Formula, Case, Functional, Remark, Initial-state In 1s binding energy relative to the average for indium in the defect-free film [eV], Defect-induced initial-state shift in the In 1s binding energy of the same atom [eV]
amorphous InGaZnO₄ quenched at 3 K/ps, "In atom (bonded to 5 O; 3.06 Å from the defect) at interstitial H (charge +1; as a hydroxyl; nearest metals Ga at 2.3 Å, Ga at 2.6 Å, In at 2.8 Å, In at 3.1 Å and In at 3.1 Å)", r²SCAN, "not checked against measurements; a learned potential made the glass; without the cell's charged background, about 0.2 eV higher per unit of positive charge; with the core hole its sign may differ", 0.22, 0.23